DFT results

r2SCAN run on Y3Ni5Al19 (space group Cmcm) finished: Y 4d projected DOS at the Fermi level (states/eV per Y atom) = 0.44, Ni 3d projected DOS at the Fermi level (states/eV per Ni atom) = 0.19, Al 3p projected DOS at the Fermi level (states/eV per Al atom) = 0.18
r2SCAN run on Hg2RhMg2 (space group I4/mmm) finished: real part ε1 of the complex permittivity for 633 nm light = -13, absorptive part ε2 of the complex permittivity for 633 nm light = 19